First-principles data

| compound | theory | remark | calculated optical band gap (Tauc) [eV] | refractive index at 633 nm |
|---|---|---|---|---|
| amorphous Zr63Hf30Al7 oxide | r2SCAN with HSE06's shift | a learned potential made the glass | 5.13 | 2.120 |
| glassy ZrO2–TiO2–HfO2–La2O3 (38.9 mol% ZrO2, 29.2 mol% TiO2, 23.8 mol% HfO2, 8.1 mol% La2O3) | r2SCAN with HSE06's shift | a learned potential made the glass | 4.50 | 2.167 |